Task: estimate the PBEsol result for Co2PdNi2 (C2/m).
Answer: ⟨d⟩ from the Pd site to its 12 NNs 2.538 Å

Q: What does PBEsol give for Hg2Pd3 (C2/m)?
A: The ⟨d⟩ from the Pd site to its 12 NNs is 2.853 Å.